Simulation summary

DFT (r2SCAN) run on GaB4As5 [No. 8] finished: cell length a = 6.076 Å, lattice parameter b = 17.59 Å, c-axis lattice parameter = 3.487 Å
DFT (r2SCAN) run on Ta2GaC MAX phase [P63/mmc], La substituting for Ta, 1 in 16 finished: near-Fermi-level density of states (DOS, window half-width ≈ 0.4 eV) = 0.355 states/eV per atom
DFT (PBEsol) run on Ga3AlP2Sb2 [Pm], neutral Sb vacancy (next to 1 Al and 3 Ga), 32-atom cell, from the pure elements (remark: doubtful) finished: formation energy = 2.35 eV
hybrid DFT (HSE06) run on ordered Cd0.25Zn0.75Se0.75Te0.25 (11-20) [No. 156], 6.2 Å film finished: mean nearest-neighbour (NN) spacing = 2.473 Å, slab thickness between the outermost nuclei = 5.095 Å, shortest interatomic distance = 2.387 Å
DFT (LDA) run on Y3Ge2Si2 [C2/m], (001) surface, 20.0 Å film (remark: doubtful: it includes the strain energy of another functional's geometry) finished: specific surface energy = 1.30 J m⁻²
DFT (PBEsol) run on La3Co2Ni4 [C2/m] finished: cell volume per atom = 18.3 A^3/atom
hybrid DFT (HSE06) run on Ni8PtCo4 (110) [No. 12], 9.6 Å film finished: vacuum work function = 4.07 eV
DFT (r2SCAN) run on Mn2Fe5 [P-1], (100) surface, 8.7 Å film finished: near-Fermi-level density of states (DOS, window half-width ≈ 0.2 eV) = 0.742 states/eV per atom, spin polarization ratio near the Fermi energy = -59.35 %, maximum site-projected spin moment = 4.035 μB
DFT (r2SCAN) run on Pb2MgS2Se [No. 164] finished: conduction-band effective mass = 0.29 m_0
rVV10 run on Hf3Te2 [No. 139], Cu on the Hf site (13-fold site), 1 in 15 finished: substitutional energy = 1.26 eV
MS-PBEl run on Ag2CaSiSe4 (100) [No. 23], 3.5 Å film (remark: doubtful: it includes the strain energy of another functional's geometry) finished: specific surface energy = 0.11 J m⁻²
hybrid DFT (HSE06) run on CuNiSr2 (10-10) [No. 194], 10.8 Å film finished: vacuum work function = 2.93 eV